- MgCuIn (Pnma): r²SCAN ΔHf -0.1 eV atom⁻¹
- C₁₅H₁₅N₃O₃S (P1̄): r²SCAN+rVV10 ΔHf -0.2 eV atom⁻¹